gas-phase reaction SiH3(OSiMe3) → SiH3 + OSiMe3; CCSD(T)//PBE0-D3(BJ) (remark: not checked against measurements); bond dissociation enthalpy at 298 K: 539.4 kJ/mol
NH₃ adsorbed on the (110) face of molybdenum already covered with 2.3 cyclopentadienyl ligands per square nanometer, 1.75 nm² cell; RPBE//rev-vdW-DF2 (remark: the same calculation in rev-vdW-DF2 missed its lab check on clean surfaces); chemisorption or physisorption energy (negative if bound): -0.14 eV
interstitial hydrogen in amorphous indium zinc oxide (In:Zn = 5:1), 174-atom sample no. 1, Fermi level at the conduction band minimum, against ½H2; HSE06 (remark: a learned potential made the glass; not checked against measurements; includes a lasting rearrangement of the glass); E_form at the most stable site (OH beside 2 trapped e⁻, q = -1): 0.12 eV
hydroxylated m-HfO₂(-111) slab with 2.3 singly coordinated and 2.3 bridge-bonded OH groups per nm² of surface, Cl atom (bonded to Hf of the surface) of reacted HCl (split into Cl (on Hf) and H (on O)), coverage 0.76 per nm²; PBEsol ΔSCF on r²SCAN+rVV10 geometries (remark: its lab check passed, but had no case like this; other products may be lower); Cl 2p3/2 XPS binding energy referred to the vacuum level of the surface before adsorption and calibrated to a single measured peak: 202.94 eV
amorphous Si3N4 with 4.3 NH2 and 4.3 NH per nm², reaction N-H* + Hf(OtBu)4 → N-Hf(OtBu)3* + tBuOH (Hf(OtBu)4 = tetrakis(tert-butoxo)hafnium) at a full inhibitor layer of acetic acid (bound by AcOH + NH2* → C2H3O2* + NH3; 4.3 per nm²), less one molecule per cell,, 1.16 nm² cell, gas at 10 Pa; transition-state theory on r²SCAN+rVV10 (remark: not checked against measurements; its edge-sharing tetrahedra may be unusually reactive; one patch of a glass that a learned potential made; the slab has a lower form; with estimated vibrations); log10 of the reverse rate constant in s⁻¹ at 250 °C: 9.6; log10 of the reaction probability per impingement at T = 250 °C: -21.3
Ta₃AlC₂ MAX phase; HSE06 (remark: not checked against measurements; this method found a gap on its coarse mesh, which may be false); ρ₀λ product along a (constant mean free path approximation): 80.1 ×10⁻¹⁶ Ω m²; c-axis ρ₀λ figure of merit in the constant-mean-free-path approximation: 106 ×10⁻¹⁶ Ω m²; product of bulk resistivity and electron mean free path, averaged over current directions, with constant mean free path: 87.1 ×10⁻¹⁶ Ω m²
transfer of the cyclic CCH₂CH₂CHCHCH₂CH₂CH ligand from adsorbed Ru(cyclo[CCH₂CH₂CHCHCH₂CH₂CH])(CO)₃ to the Ru(0001) surface, giving Ru(CO)₃* and cyclo[CCH₂CH₂CHCHCH₂CH₂CH]*; harmonic transition-state theory on optB88-vdW//rev-vdW-DF2 (remark: the same calculation in rev-vdW-DF2 missed its lab check on barriers; a ligand is bound by another atom than usual; the saddle is mainly another motion than the bond's breaking); log10 k_fwd (s⁻¹) at 200 °C: 11.9; log10 k_fwd (s⁻¹) at 300 °C: 12.0; log10 k_fwd (s⁻¹) at 400 °C: 12.0
InGaZnO₄ (amorphous, low density, 4.75 g/cm³), In atom (bonded to 4 O; to 5 O without the defect; 2.46 Å from the defect) at an O vacancy holding one H (charge +1; as H on metal; the missing O was bonded to 2 In and 1 Ga; nearest metals Ga at 1.9 Å, In at 2.1 Å, In at 2.5 Å, Ga at 3.3 Å and In at 3.7 Å); HSE06 on r²SCAN geometries (remark: such values missed their lab check, which had only other elements; a learned potential made the glass); ¹¹⁵In nuclear quadrupole coupling constant (C_Q): -205 MHz
layer-doped Pca21 HfO₂ (Sr cation fraction 6.25%, adjacent cation planes parallel to the ab plane filled in succession, charge compensated by vacancies on 3.12% of the O sublattice), stress-free, Hf30Sr2O62 cell, single domain, axis 1 the long one and 3 along the polarization as counted from fluorite; HSE06 (remark: not checked against measurements); elastic tensor component C44: 84 GPa; elastic tensor component C55: 70 GPa; elastic tensor component C66: 105 GPa
amorphous SiO₂ surface with an OH density of 4.1 nm⁻², reaction [C2F3O2]* + MoCl5 → Cl* + [C2F3O2]MoCl4 at a full inhibitor layer of CF3COOH (bound by CF3COOH + OH* → C2O2F3* + H2O; 3.4 per nm²), 1.45 nm² cell, gas at 10 Pa; transition-state theory on rev-vdW-DF2//r²SCAN+rVV10 (remark: not checked against measurements; one patch of a glass that a learned potential made; the slab has a lower form; with estimated vibrations); lg(r_net / s⁻¹) per site, competing pathways excluded, T = 250 °C: -13.7; lg(r_net / s⁻¹) per site, competing pathways excluded, T = 400 °C: -10.8; lg(r_net / s⁻¹) per site, competing pathways excluded, T = 550 °C: -8.9
Hf-site Y in free-standing 1T-HfS₂ single layer; HSE06 (remark: such sites, shapes and spins missed their lab check); total spin moment, charge state +1: 0.0 μ_B; nearest-neighbour Y–S distance in charge state +1: 2.63 Å; Q_B(Y) at q = +1: 1.99 e; total spin moment, charge state -1: 0.0 μ_B; nearest-neighbour Y–S distance in charge state -1: 2.69 Å; Q_B(Y) at q = -1: 2.00 e
gaseous SiMe2(OSiH3), name: dimethyl(siloxo)silicon; ωB97M-V//ωB97X-D3(BJ); RMS orbital radius of the additional electron in the relaxed negative ion: 1.9 Å
orthorhombic ordered Hf₀.₅Zr₀.₅O₂ (Cmmm), erbium dopant on a zirconium site (Er(Zr)), in the growth that favours it most, with chemical potentials relative to the elements of -8.1 eV for Er and -9.04 eV for Zr; r²SCAN with HSE06 band edges + a polaron self-interaction correction (remark: the host itself is unstable; the chemical potentials are unsure; the guest's 4f shell is frozen; not checked against measurements); formation energy in the 0 charge state with the Fermi level at the valence band maximum: 1.97 eV
amorphous phase of In-Ga-Zn-O with 4:1:1 cation stoichiometry, In atom (with a share of the trapped electrons; neighbours O at 2.07, 2.10 and 2.19 Å; nearest metal In at 2.98 Å; 1.69 Å from the defect) at an O vacancy (charge 0; the missing O was bonded to 4 In; nearest metals In at 1.7 Å, In at 1.9 Å, In at 2.4 Å, In at 2.7 Å and In at 3.5 Å); r²SCAN ΔSCF (remark: not checked against measurements; a learned potential made the glass); In 3d core-level shift (CLS) from the mean In binding energy in the pristine film: 0.03 eV
reaction 3 [Al(N(CH3)2)3]2(g) + Ru(CO)4(g) → RuAl6(s) + 9 HN(CH3)2(g) + 9 CH3NCH2(g) + 4 CO(g); ωB97M(2) with measured sublimation enthalpies and rev-vdW-DF2's formation energy of the solid (remark: the same calculation in ωB97M-V missed its lab check); ΔH(298 K) of reaction: 20.45 eV
amorphous HfO2 on amorphous InGa3Zn2O8, O atom (bonded to 2 Ga at 1.81 to 1.88 Å and 1 Zn at 1.93 Å; 3.2 Å from the defect's centre; 5.6 Å into the amorphous InGa3Zn2O8 from the interface) at an O vacancy with added N (charge -1; 6.2 Å into the amorphous InGa3Zn2O8 from the interface) in a stack; HSE06 ΔSCF (remark: atoms' shifts narrowly missed their lab check; one small model of the interface; includes a wider rearrangement of the stack); O 1s BE shift vs. the same atom without the defect: -0.37 eV